First-principles data

We ran BLYP on Sr2CaLaIr (P4/mmm) and found that its lowest optical-branch frequency at the BZ center (negative for an imaginary mode) is 50.63 1/cm.
When ε-TiO (+3% (0001) biaxial strain) is calculated with PET-OMat-S (machine-learned potential), the lowest optical-branch frequency at the BZ center (negative for an imaginary mode) is 242.1 1/cm.